First-principles data

LiAsO₃ (C2/c), (010) face, outermost layer Li, subsurface a half layer of O and Li | r2SCAN | E_surf: 0.5 J/m^2
Tm₃Li₂Ge₃ (Cmcm), (130) face, outermost layer 2 Li, subsurface Tm₂Ge₂ | r2SCAN | E_surf: 1.0 J/m^2
Ga₅Sr₆N (R3̄c), (0001) face, outermost layer a half layer of Ga, subsurface 3 Sr | r2SCAN | E_surf: 0.9 J/m^2
TiHf₅N₆ (C2/m), (001) face, outermost layer a half layer of Hf₂Ti, subsurface 3 N | r2SCAN | E_surf: 2.9 J/m^2
beta-SnSe, (131) face, outermost layer Sn, subsurface Se | r²SCAN+rVV10 | E_surf: 0.3 J/m^2
FeInB₂O₆ (R3̄), (21̄1̄6) face, outermost layer O, subsurface B, O, O, O, FeIn and O | r²SCAN+U | E_surf: 1.2 J/m^2
cubic TiRb₂F₆ (Fm3̄m), (111) face, outermost layer Rb, subsurface 3 F | r2SCAN | E_surf: 0.1 J/m^2
Sn₂Pt₂Ba (P2₁/m), (010) face, outermost layer Sn2Pt2Ba, subsurface Sn2Pt2Ba | r2SCAN | E_surf: 0.8 J/m^2
SnEu (Cmcm), (010) face, outermost layer Eu, subsurface Sn | r2SCAN | E_surf: 0.5 J/m^2
Al₃NiY₃Ge₂ (P6̄2m), (101̄0) face, outermost layer Y, subsurface Ge | r2SCAN | E_surf: 1.1 J/m^2
Zn₂Sr (Imma), (011) face, outermost layer Zn, subsurface Zn and Sr | r2SCAN | E_surf: 0.8 J/m^2
CoCuF₄ (Cmmm), (111) face, outermost layer 2 F, subsurface CuCo | r²SCAN+U | E_surf: 0.5 J/m^2
Ta2VO6 (P42/mnm), (100) surface, ending in 2 O over O | r²SCAN+U | E_surf: 1.4 J/m^2
anti-Ruddlesden–Popper Ba4As2O (I4/mmm), (101) surface, ending in half a plane of BaO over Ba | r²SCAN+rVV10 | E_surf: 0.6 J/m^2
ZrS₃ (Cmcm), (170) face, outermost layer S, subsurface S, Zr, S, S, S, S, Zr, S and Zr | r²SCAN+rVV10 | E_surf: 0.3 J/m^2
hollandite-type Mn₄AgO₈, (100) face, outermost layer a half layer of Ag, subsurface O | r2SCAN | E_surf: 0.6 J/m^2